We ran r²SCAN on Sr₂MgH₆ in P3̄m1 and found that its calculated min. direct gap is 3.73 eV.
When Sr₂CoO₃ in C2/m is calculated with HSE06, the calculated min. direct gap is 2.85 eV.
We ran HSE06 on NaNbS2 in P63/mmc and found that its calculated min. direct gap is 1.77 eV.
When CsLiTe in P-6m2 is calculated with HSE06, the calculated min. direct gap is 2.75 eV and the mass per unit volume is 3.94 g/cc.
We ran HSE06 on CaBi2Br2 in R-3m and found that its calculated min. direct gap is 0.97 eV.
When WPtIn₄ in F222 is calculated with HSE06, the calculated min. direct gap is 1.10 eV.
We ran HSE06 on CsTaB6O12 in R-3c and found that its calculated min. direct gap is 6.53 eV.
When erbium tantalate in P2/c is calculated with HSE06 (remark: 4f levels left out), the calculated min. direct gap is 6.31 eV.